First-principles data

ωB97X-D3(BJ) predicts that gaseous SiHEt3⁺ (doublet, cation of: triethylsilane) has a θ_max(C–Si–H) of 115 °.

ωB97X-D3(BJ) predicts that gaseous SiH2MeCl⁻ (doublet, anion of: chloro(methyl)silane) (remark: the ion is at best metastable) has a θ_max(C–Si–H) of 107 °, a smallest Cl–Si–H bond angle of 92 °, a θ_max(Cl–Si–H) of 160 ° and an angle H-Si-H of 100 °.